r2SCAN predicts that a Ti atom occupying a Hf lattice site in Hf$_2$NbPd$_9$ (#123) (site fraction 1/4) has an a-axis lattice constant of 3.956 Å, a c of 11.88 Å, a ⟨d⟩ from the doped site to its 12 NNs of 2.793 Å and a relative change in mean atomic volume of -0.865 %.
r2SCAN predicts that a Pt atom occupying an Ag lattice site (site 1 of 3) in Sc$_6$IrAg$_5$ (#71) (site fraction 1/10) has an a-axis lattice constant of 4.776 Å, a unit cell dimension b of 6.717 Å, a c of 14.30 Å, a ⟨d⟩ from the doped site to its 14 NNs of 3.093 Å and a relative change in mean atomic volume of -0.982 %.